| Crystal | Case | Functional | Remark | A_iso(⁶⁹Ga) [MHz] | Anisotropic part (A∥ − a_iso)/2 of the ⁶⁹Ga hyperfine interaction [MHz] |
|---|---|---|---|---|---|
| GaN | Sc-vacancy pair (ScGa–VN), charge -1, spin 1, about Cs symmetry, nucleus: Ga with 3 N at 1.99 to 2.00 Å, 2.87 Å from the atom with the most spin | DD-PBE0 on HSE06 geometries | the ground state is unsure; the isotropic part lacks core polarization | 700 | 24.4 |